rhombohedral MgZrO3 (magnesium zirconate) (R-3), in the MgTiO3 lattice by AM05 -> theoretical band gap 4.5 eV
hexagonal La2Pd2GeAs (P-6m2), at p = 4 GPa by r2SCAN meta-GGA -> theoretical band gap 0.0 eV
monoclinic Mo2H (C2/m) by DFT (PBEsol) -> theoretical band gap 0.0 eV
orthorhombic HfTi2V6Mn3 (Immm), -2.4% isotropic strain within the (001) plane by HISS -> theoretical band gap 0.0 eV
monoclinic SrGeAs2O8 (C2/m), in the BaGeAs2O8 lattice by GW (G0W0@HSE06) -> theoretical band gap 6.2 eV
tetragonal Rb2CdZrO4 (I-4), in the K2CdZrO4 lattice by DD-r2SCANH -> theoretical band gap 5.9 eV
HfSn3Zr4N2 (Fmmm) by HSE03 -> theoretical band gap 0.0 eV
VRu2Si (Fm-3m), at 10 GPa by HSE06 hybrid DFT (remark: not the ground state) -> theoretical band gap 0.0 eV
monoclinic In3Ga3Sb2P4 (Cm), +1.6% equibiaxial strain in (001), other strain components zero by DFT-LDA -> theoretical band gap 0.0 eV
orthorhombic GeCu2O4 (Fddd), +1% isotropic strain within the (110) plane by HSE06 hybrid DFT -> theoretical band gap 3.2 eV
monoclinic YInF4 (C2/c), in the ScInF4 lattice by DFT (PBEsol) -> theoretical band gap 2.2 eV
CsNaH4N2 (Pm) by HSE12 -> theoretical band gap 3.2 eV